formula  symmetry  system  theory  result
ordered YAgSe1.5S0.5  Cm  pressure: 8 GPa  r2SCAN  cell volume per atom 22.0 Å³/atom
In2S2Te  Immm  -  WC  electronic DOS in a window of about ±0.2 eV centered on the Fermi energy 0.294 states/eV per atom
ordered Si0.5Ge0.125Sn0.375  Cm  -3% [100] uniaxial strain, lateral dimensions fixed  PBEsol  electronic DOS in a window of about ±0.2 eV centered on the Fermi energy 0.049 states/eV per atom; E_strained − E_unstrained 9.252 meV/atom; uniaxial normal stress (compression negative) -3.950 GPa
ZnCaSrAs2  Cmc21  +1.6% biaxial strain in (100), no Poisson relaxation  DD-r²SCANH  calculated energy gap 1.55 eV
BiLaRa2O6  C2/m  -  r²SCANh+SOC  calculated smallest direct gap 3.495 eV
ordered BaHf0.5Ti0.5RhP2  C222  -  PBEsol  electronic DOS in a window of about ±0.2 eV centered on the Fermi energy 0.421 states/eV per atom
InAuMg2  P4/mmm  -  mBEEF  cell volume per atom 19.2 Å³/atom
In2SrBa2  P-3m1  -  MACE-MPA-0 (machine-learned potential)  Hill-averaged shear modulus G_H 7.87 GPa; E_VRH 20.40 GPa; elastic stiffness c11 25.81 GPa; elastic stiffness c12 14.45 GPa; elastic stiffness c13 9.93 GPa; elastic stiffness c33 29.79 GPa